Computed values

[rev-vdW-DF2] Pd₃P₂S₈ (P3̄m1, #164), +1.5% strain applied along the [11̄00] axis: m_h* (harmonic average over directions) = 1.267 m₀, strain energy = 0.326 meV/atom, stress along the uniaxial loading direction (positive for tension) = 0.297 GPa
[DFT (PBEsol)] NbTaLi₂O₆ (C2, #5): m_h* (harmonic average over directions) = 1.553 m₀
[DFT (r2SCAN)] BiHfBaNaO₆ (P4₂/mmc, #131) (remark: doubtful): m_h* (harmonic average over directions) = 1.933 m₀
[DFT (r2SCAN)] Ga₂InScO₆ (R3, #146), +0.75% isotropic strain within the (0001) plane (remark: doubtful): m_h* (harmonic average over directions) = 2.093 m₀
[DFT (r2SCAN)] MgFBr (P6₃/mmc, #194), +1.2% strain applied along the [11̄00] axis: m_h* (harmonic average over directions) = 1.648 m₀, strain energy = 0.029 meV/atom, stress along the uniaxial loading direction (positive for tension) = 0.066 GPa
[DFT-LDA] Ga₄TeSe₂S (P3m1, #156): m_h* (harmonic average over directions) = 0.229 m₀
[DFT (PBE)] SrLi₄Se₂I₂ (P4/mmm, #123), +2% strain applied along the [110] axis: m_h* (harmonic average over directions) = 0.695 m₀
[PBE+D3] AlB₅N₆ (P6̄2m, #189): m_h* (harmonic average over directions) = 0.920 m₀
[DFT (PBEsol)] scheelite-type ReAgO₄ (remark: doubtful): m_h* (harmonic average over directions) = 1.998 m₀
[PBE+D3(BJ)] AlGa₄In₃Se₈ (P3m1, #156), +2% strain along [11̄00], no Poisson relaxation: m_h* (harmonic average over directions) = 0.172 m₀, strain energy = 2.360 meV/atom, stress along the uniaxial loading direction (positive for tension) = 1.516 GPa
[DFT (r2SCAN)] Mg₃Pb₃S₂Se₄ (P4mm, #99): m_h* (harmonic average over directions) = 0.333 m₀
[DFT (PBEsol)] Na₄SSe (P4/mmm, #123), -2% isotropic strain within the (001) plane (remark: doubtful): m_h* (harmonic average over directions) = 1.488 m₀